According to transition-state theory on ωB97M-V//r2SCAN+rVV10, the reaction F* + HfCl4 → Cl* + HfFCl3 on amorphous HfO2 slab terminated by 6.7 F per nm² (1.19 nm² cell, gas at 10 Pa) (remark: r2SCAN+rVV10 missed its lab check on sticking probabilities; includes a rearrangement of the surface; one patch of a glass that a learned potential made; the saddle may be that of another motion; the slab has a lower form) has an Arrhenius activation energy of the reaction from the adsorbed state at 250 °C of 0.92 eV, a log10 k_fwd (k_fwd in s⁻¹, adsorbed reactant) at 250 °C of 3.9 and a log10 of forward reaction events per site per second at 250 °C, disregarding the reverse reaction of 3.7.